{"formula": "clean Ir(111) surface", "case": "surface Ir atom (bonded to 9 Ir, and to Ti of the adsorbate; 0.1 Å above the adsorbate-free surface's top heavy atom; one of 2 alike) beside the adsorbed product of the step Ti(NMe2)3* → Ti(NMe2)2* + NMe2* (earlier: Ti(NMe2)4 dissociates at its bond to NMe2), surface coverage 0.98 nm⁻²", "xc": "r2SCAN+rVV10", "remark": "the product may have lower forms", "shortest Ir–Ir bond length [Å]": 2.65, "longest Ir–Ir bond length [Å]": 2.82, "d(Ir–Ti_ads) [Å]": 2.54}
{"formula": "second transition state in the aqueous cleavage of the Si-O bond of Si(OH)3-OH by OH⁻", "case": "6 further explicit waters, etchant at 1 mol/L, associative path; at this point: Si-O breaks and H transfer", "xc": "B3LYP-D4/C-PCM", "silicon–oxygen separation along the bond to the leaving group [Å]": 2.380, "modulus of the imaginary frequency ωi [cm-1]": 186}
{"formula": "CHCHC adsorbed on the Rh (100) facet", "xc": "optB88-vdW//rev-vdW-DF2", "remark": "the same calculation in rev-vdW-DF2 missed its lab check", "formation energy relative to CH4(g) and H2(g) [eV]": 3.07}
{"formula": "α-quartz GeO2", "sg": "P3121", "case": "Y–F defect pair (Y(Ge)–F(O)), charge -1, spin 1/2, about C1 symmetry, nucleus: Y with 3 O at 2.06 to 2.09 Å and 1 F at 2.16 Å, part of the defect, 3.11 Å from the atom with the most spin", "xc": "HSE", "remark": "this charge is never the stable one", "∫(ρ↑ − ρ↓) dV over the atom's Voronoi cell [electrons]": 0.043, "atomic s spin population ρs (PAW sphere) [electrons]": 0.004, "p contribution to the site's PAW-sphere spin magnetisation [electrons]": 0.015, "Nd↑ − Nd↓ in the atom's PAW sphere [electrons]": 0.011, "f-electron spin density integrated over the atomic PAW sphere [electrons]": 0.004}
{"formula": "amorphous InGaZnO4 (cooled at 3 K/ps)", "case": "In atom (with a share of the trapped electrons; neighbours O at 2.22, 2.27, 2.34 and 2.39 Å; H at 2.12 Å; nearest metal In at 2.84 Å; 1.73 Å from the defect) at an O vacancy holding one H (charge -1; as H on metal; the missing O was bonded to 2 In and 2 Zn; nearest metals In at 1.7 Å, Zn at 1.9 Å, In at 2.1 Å, Zn at 2.4 Å and Ga at 3.4 Å)", "xc": "r2SCAN ΔSCF", "remark": "not checked against measurements; a learned potential made the glass; it may ionize in a larger cell; metals trap two of the electrons, and in HSE06 such forms are almost never as stable as charge +1; without the cell's charged background, about 0.2 eV higher per unit of positive charge", "ΔEB(In 3d) with respect to the pristine-film In average [eV]": 0.12}
{"formula": "baddeleyite-type HfO2", "case": "vacancy–Sc defect pair (V(O)–Sc(Hf)), 4-fold Hf-coordinated O site, mean distance 2.20 Å, total magnetic moment 0 μB for q = -1 and 1 μB for q = -2", "xc": "HISS", "remark": "the pair isn't bound at some charges; from an extrapolated curve; such barriers missed their lab check, and real ones can be far lower", "Marcus electron-capture barrier, q = -1 [eV]": 0.09}
{"formula": "AuAl2", "sg": "Fm-3m", "case": "free-standing 0.57 nm diameter [110] nanowire, 6 atoms per repeat, as Al4Au2", "xc": "r²SCAN", "remark": "partly reconstructed from the ideal cut; magnetic here, unlike the bulk, perhaps spuriously; another spin state competes", "maximum atomic magnetic moment [μB]": 0.04, "lowest site magnetic moment (largest moment taken as positive) [μB]": -0.03, "net magnetic moment per 6-atom cell (sum of atomic moments) [μB]": 0.00}
{"formula": "MoF6 adsorbed on bare Al(111)", "case": "coverage 0.91 per nm², reacted: split into MoF4 (on Al) and 2 × F (on Al), 2 Mo-F bonds opened", "xc": "rev-vdW-DF2", "remark": "the same calculation in r2SCAN+rVV10 missed its lab check; other products may be lower", "reactive adsorption energy relative to the gas-phase molecule (negative = exothermic) [eV]": -3.92}
{"formula": "Ge/α-quartz SiO2(0001) (single adatom, bare siloxane-terminated surface)", "xc": "rev-vdW-DF2", "remark": "the same calculation in r2SCAN+rVV10 missed its lab check on barriers", "hopping diffusion barrier E_hop along the lowest-barrier direction [eV]": 0.153, "activation energy for adatom hopping in the second easiest direction [eV]": 0.165}
{"formula": "beta-Ga2O3", "case": "P interstitial (P(i)), q = +5, defect density 1×10²⁰ cm⁻³, without phonon-carrier scattering", "xc": "PBEsol (partly with r2SCAN force constants) + T-matrix and Boltzmann transport", "remark": "the same calculation in r2SCAN missed its lab check on dopants that give free carriers; the defect's scattering is probably a little low; the longest shear waves are probably too slow; rough, as a distortion around the defect is nearly unstable", "mean phonon-defect scattering rate τ⁻¹ at a frequency of 1 THz [ns⁻¹]": 410}
{"formula": "[Ir(C2H3N3)(H2O)5]3+ in water", "case": "octahedral, singlet, ligand bound by 1 ring N, protonated at ring N; ligand, in any protonation state: 1,2,4-triazole", "xc": "ωB97M-V/SMD//B3LYP-D4 with no outer waters", "Ir partial atomic charge (IAO) [e]": 1.36, "intrinsic atomic orbital charge on the 1,2,4-triazole ligand [e]": 0.40, "average intrinsic atomic orbital (IAO) charge per coordinated water molecule [e]": 0.25, "most positive IAO partial charge among the hydrogen atoms [e]": 0.457}
{"formula": "PdSi", "sg": "Pnma", "case": "free-standing [010] NW (diameter 0.87 nm), 14-atom Pd7Si7 repeat unit, axial transport at 300 K", "xc": "PBEsol + non-self-consistent spin-orbit coupling on rescaled r2SCAN geometries", "remark": "not checked against measurements", "ballistic conductance Gb [G₀]": 3.99, "specific ballistic conductance Gb/A [×10¹⁵ S/m²]": 0.520, "ballistic conductance per unit area relative to bulk": 1.06, "electrical conductivity normalized to the bulk value for the same constant relaxation time": 0.578}
{"formula": "near-interface V_O, amorphous Al2O3 on 1L MoS2", "case": "1.5 Å into the amorphous Al2O3 from interface 1, total charge +2, reaction: H in the O vacancy + H on a nearby anion → the vacancy + H2", "xc": "HISS + transition-state theory with a kT/h prefactor", "remark": "one path at one site in one model; may include a change elsewhere in the stack; not checked against measurements", "log10 of the zero-point-energy-corrected forward reaction frequency in Hz (s⁻¹) at 125 °C": -6.1, "log10 of the zero-point-energy-corrected forward reaction frequency in Hz (s⁻¹) at 400 °C": 1.9}
{"formula": "lone Fe adatom on stepped Ag(111) at the B step (triangular microfacet)", "xc": "r2SCAN+rVV10", "E_step − E_terrace (adatom at the lower step edge) [eV]": -0.694}
{"formula": "unsupported 6-cation-layer ZrO2 (001) slab cleaved from the monoclinic P21/c phase", "case": "p(2×1), clean surfaces, 2 substitutional N at O sites with 1 O vacancy per 54 Å² cell, dopants in the second cation layer from the surface", "xc": "one-shot HSE06 on r2SCAN+rVV10 orbitals and geometries", "remark": "the same calculation in r2SCAN+rVV10 missed its lab check; includes a move of the O vacancy to the surface; the doped film is only metastable with the dopants in the middle", "E_seg relative to the film center (negative favors segregation) [eV per N]": -0.263}
{"formula": "NbC", "sg": "Fm-3m", "case": "stretched along [110], otherwise unconstrained", "xc": "GGA-PBEsol", "remark": "not checked against measurements; in r2SCAN an instability sets in before the peak", "ε_eng at peak tensile stress [%]": 40}
{"formula": "substitution of C3H4N2 for H2O in aqueous [Pd(C3H4N2)(H2O)3]²⁺ to form [Pd(C3H4N2)2(H2O)2]²⁺", "case": "ligand, in any protonation state: pyrazole", "xc": "ωB97M-V/C-PCM//B3LYP-D4 with no outer waters", "remark": "the same calculation in ωB97M-V/SMD missed its lab check", "log10 K_assoc at T = 25 °C": 10.6}
{"formula": "Ir-site Si at the coincidence interface of IrAl(110) on O-terminated α-quartz SiO2(0001)", "case": "1 solute per 1.27 nm², 10:6 surface unit cell match, twist angle 0°, SiO2 strain 1.4% and -0.6%", "xc": "RPBE", "remark": "not checked against measurements; an idealized interface, with no sites tried inside the SiO2; the partner has distorted", "solute binding energy at the most stable site relative to a substitutional site in bulk IrAl, negative if bound [eV]": -5.31}
{"formula": "interstitial O near the interface of monoclinic HfO2(001) on amorphous SiO2", "case": "0.3 Å into the monoclinic HfO2 from interface 2, bonded to 2 Si at charge +2, bonded to 2 Si at charge -2, Fermi level at the VBM of monoclinic HfO2, against O2 molecules", "xc": "HSE", "remark": "one site in one model; the defect moves or rebonds away from this site; its depth differs with its charge; not checked against measurements", "formation energy of the defect with charge q = +1 [eV]": -0.53}
{"formula": "amorphous In-Ga mixed oxide with a molar In-to-Ga ratio of 3:1", "case": "O atom (of a hydroxyl; neighbours Ga at 2.05 Å (which has 5 O), In at 2.20 Å (6 O), In at 2.47 Å (5 O); H at 1.000 Å; 1.0 Å from the defect) at interstitial H (charge +1; as a hydroxyl; nearest metals Ga at 2.4 Å, In at 2.6 Å, In at 2.7 Å, In at 2.9 Å and In at 3.1 Å)", "xc": "r²SCAN", "remark": "not checked against measurements; a learned potential made the glass; without the cell's charged background, about 0.2 eV higher per unit of positive charge; with the core hole its sign may differ", "O 1s binding energy shift in the initial-state approximation, relative to the O mean in the pristine film [eV]": 0.61, "initial-state ΔBE(O 1s) vs. the same atom without the defect [eV]": 0.79}
{"formula": "oxygen vacancy in amorphous indium–aluminum oxide (In:Al atomic ratio 2:1)", "xc": "HISS", "remark": "a learned potential made the glass; not checked against measurements", "σ over sites of the lowest single-hop barrier for vacancy migration, charge +2 [eV]": 0.39}
{"formula": "diamond cubic Si", "sg": "Fd-3m", "case": "Au on Si's site next to interstitial Na, charge +1, spin 1/2, about Cs symmetry, nucleus: Si with 3 Si at 2.28 to 2.47 Å, 1 Au at 2.49 Å and 1 Na at 2.57 Å, 3.84 Å from the atom with the most spin", "xc": "DD-PBE0 on HSE06 geometries", "remark": "the ground state is unsure", "∫(ρ↑ − ρ↓) dV over the atom's Voronoi cell [electrons]": -0.001}
{"formula": "diamond-cubic Ge", "sg": "Fd-3m", "case": "Ag on Ge's site, at the measured lattice, charge -2, spin 1/2, about Cs symmetry, nucleus: Ge with 4 Ge at 2.44 to 2.45 Å, 3.99 Å from the atom with the most spin, mean of 3 alike", "xc": "HSE", "remark": "probably depends on the cell's size; sensitive to the k-mesh; the isotropic part lacks core polarization", "isotropic hyperfine coupling A_iso of the ⁷³Ge nucleus [MHz]": -6.79, "uniaxial part (A∥ − A_iso)/2 of the Ge-73 hyperfine tensor [MHz]": -1.24}
{"formula": "TiSi2", "sg": "Cmcm", "case": "N diffusing interstitially, rate-limiting transition state for 3D diffusion, N adjacent to 2 Si", "xc": "r²SCAN", "lower vibrational energy ħω of N perpendicular to the migration path (host atoms fixed) [meV]": 45, "higher vibrational energy ħω of N perpendicular to the migration path (host atoms fixed) [meV]": 122}
{"formula": "oxygen vacancy in amorphous indium–zinc oxide (In:Zn atomic ratio 1:1)", "case": "162-atom model no. 3, EF = E_CBM, chemical potential from ½O2", "xc": "DD-PBE0", "remark": "a learned potential made the glass; not checked against measurements", "ΔEf of the most stable configuration among the sites, q = 0 [eV]": 2.28}
{"formula": "tetragonal (P42/nmc) Hf0.5Zr0.5O2 with Y on 6.25% of the cation sites and W on 3.12% of the cation sites", "case": "stress-free, one quasi-random Zr15Hf14Y2WO64 cell", "xc": "HSE", "remark": "not checked against measurements", "calculated energy gap (counting any defect levels) [eV]": 4.5}
{"formula": "rock-salt MgO", "case": "C replacing O (C(O)), total spin moment of 3 μB in the +1 charge state and 2 μB in the 0 charge state", "xc": "DD-r2SCAN", "remark": "such values missed their lab check", "Franck–Condon energy EFC in final charge state +1, from the ground-state geometry of initial charge state 0 [eV]": 1.27, "Huang–Rhys factor in charge state +1, starting from the geometry of charge state 0": 19, "effective vibrational energy ħΩ of the charge +1 state along the +1/0 configuration coordinate [meV]": 58, "Franck–Condon energy EFC in final charge state 0, from the ground-state geometry of initial charge state +1 [eV]": 1.31, "Huang–Rhys factor in charge state 0, starting from the geometry of charge state +1": 19, "effective vibrational energy ħΩ of the charge 0 state along the +1/0 configuration coordinate [meV]": 61}
{"formula": "Al3Sc", "sg": "Pm-3m", "case": "dissolved K, rich limits set by the pure elements or spontaneous vacancies, ignoring other compounds", "xc": "r²SCAN", "remark": "this method missed its lab check", "equilibrium activation energy Q for diffusion via Al vacancies in the Al-rich limit, measured from its lowest-energy site [eV]": 4.51, "equilibrium activation energy for diffusion by the Al vacancy mechanism, relative to its most stable site (Sc-rich limit) [eV]": 1.77}
{"formula": "the reaction HCl* → Cl* + H* on Al/Rh-terminated RhAl(110) precovered with 6.9 Cl per nm²", "case": "1.01 nm² cell", "xc": "rev-vdW-DF2", "remark": "this method missed its lab check on clean surfaces' barriers; the clean surface's value is doubtful", "ΔΔE_TS (covered − clean, each vs. gas phase) [eV]": 0.14}
{"formula": "interstitial O near the interface of SiO2 on Si(001) (model 2)", "case": "1.5 Å into the Si from interface 1, bonded to 2 Si at charge 0", "xc": "r²SCAN", "remark": "one site in one model; shallow levels aren't counted", "defect charge stable across the Si bandgap [e]": 0.00}
{"formula": "a-InGaZnO (In:Ga:Zn = 1:3:2)", "case": "O atom (bonded to 1 In, 1 Ga and 2 Zn; 3.82 Å from the defect) at an O vacancy (charge 0; the missing O was bonded to 2 In, 1 Ga and 1 Zn; nearest metals In at 1.8 Å, Zn at 1.9 Å, In at 2.3 Å, Zn at 3.2 Å and Ga at 3.2 Å)", "xc": "LAK on r2SCAN geometries", "remark": "such values missed their lab check; a learned potential made the glass; includes a lasting rearrangement of the glass", "¹⁷O QCC (C_Q) [MHz]": -2.35}
{"formula": "Al(CH3)2F(ads) → Al(CH3)2(ads) + F(ads) on Al-terminated Ni2Al3(10-11)", "xc": "r2SCAN+rVV10//rev-vdW-DF2", "remark": "this method puts whole depositions too far uphill", "ΔE of reaction with adsorbates at infinite separation [eV]": 0.04}